Simulation summary

The reaction C-H* + RuO4 → C-(RuO4·H)* at a full inhibitor layer of HCOOH (bound by HCOOH + OH* → CHO2* + H2O; 1.4 per nm²), less one molecule per cell, on SiOCH model surface of methylated a-SiO₂ (2.8 Si-CH₃/nm², 1.4 OH/nm²) (1.45 nm² cell, gas at 10 Pa) was studied in transition-state theory on optB88-vdW//r2SCAN+rVV10 (remark: not checked against measurements; one patch of a glass that a learned potential made; the product can fall back, so it assumes a further step that takes 1 s; the slab may have a lower form; with estimated vibrations), where its base-10 logarithm of the per-site net rate in s⁻¹ at 150 °C, assuming no competing reactions equals -7.5, its base-10 logarithm of the per-site net rate in s⁻¹ at 250 °C, assuming no competing reactions equals -6.5 and its base-10 logarithm of the per-site net rate in s⁻¹ at 350 °C, assuming no competing reactions equals -7.3. Within transition-state theory on optB88-vdW//r2SCAN+rVV10, the reaction [C5H7O2]* + TiCl4 → Cl* + [C5H7O2]TiCl3 at a full inhibitor layer of acetylacetone (enol) (bound by Hacac + NH2* → C5H7O2* + NH3; 3.4 per nm²), less one molecule per cell, on a-Si₃N₄ with 4.3 NH₂/nm² and 4.3 NH/nm² (1.16 nm² cell, gas at 10 Pa) (remark: not checked against measurements; its edge-sharing tetrahedra may be unusually reactive; one patch of a glass that a learned potential made; the slab has a lower form; with estimated vibrations) is found to have a base-10 logarithm of the per-site net rate in s⁻¹ at 150 °C, assuming no competing reactions of -18.9, a base-10 logarithm of the per-site net rate in s⁻¹ at 250 °C, assuming no competing reactions of -15.5 and a base-10 logarithm of the per-site net rate in s⁻¹ at 350 °C, assuming no competing reactions of -13.2. The reaction Zr(NMe2)4 → Zr(NMe2)3* + NMe2* (Zr(NMe2)4 = tetrakis(dimethylamido)zirconium) on clean Ru(0001) surface (1.01 nm² cell, gas at 10 Pa) was studied in transition-state theory on optB88-vdW//r2SCAN+rVV10 (remark: r2SCAN+rVV10 missed its lab check on sticking probabilities; crowded by its periodic images; the product can fall back, so it assumes a further step that takes 1 s; with estimated vibrations), where its base-10 logarithm of the per-site net rate in s⁻¹ at 150 °C, assuming no competing reactions equals 1.2, its base-10 logarithm of the per-site net rate in s⁻¹ at 250 °C, assuming no competing reactions equals 1.0, its base-10 logarithm of the per-site net rate in s⁻¹ at 350 °C, assuming no competing reactions equals 0.8 and its base-10 logarithm of the per-site net rate in s⁻¹ at 450 °C, assuming no competing reactions equals 0.7. The reaction O-H* + MoO2Cl2 → O-MoO2Cl* + HCl at a full inhibitor layer of (dimethylamino)trimethylsilane (bound by SiMe3(NMe2) + H* → SiC3H9* + C2H7N; 2.7 per nm²), less one molecule per cell, on amorphous Al2O3 with 7.2 OH per nm² (1.11 nm² cell, gas at 10 Pa) was studied in transition-state theory on HSE06-D3(BJ)//r2SCAN+rVV10 (remark: not checked against measurements; one patch of a glass that a learned potential made; the slab has a lower form; with estimated vibrations), where its base-10 logarithm of the per-site net rate in s⁻¹ at 250 °C, assuming no competing reactions equals 4.2, its base-10 logarithm of the per-site net rate in s⁻¹ at 400 °C, assuming no competing reactions equals 4.2 and its base-10 logarithm of the per-site net rate in s⁻¹ at 550 °C, assuming no competing reactions equals 4.1. Within transition-state theory on rev-vdW-DF2//r2SCAN+rVV10, the reaction [C2H3O2]* + Ru(EtCp)2 → EtCp* + [C2H3O2]Ru(EtCp)* (Ru(EtCp)2 = bis(ethylcyclopentadienyl)ruthenium) at a full inhibitor layer of acetic acid (bound by AcOH → C2H3O2* + ½ H2; 7.4 per nm²) on clean W(110) surface (1.48 nm² cell, gas at 10 Pa) (remark: not checked against measurements; from a constrained structure, not a true saddle; the final products' energy is unknown; with estimated vibrations) is found to have a base-10 logarithm of the per-site net rate in s⁻¹ at 150 °C, assuming no competing reactions of -109.3, a base-10 logarithm of the per-site net rate in s⁻¹ at 250 °C, assuming no competing reactions of -88.8 and a base-10 logarithm of the per-site net rate in s⁻¹ at 350 °C, assuming no competing reactions of -74.8.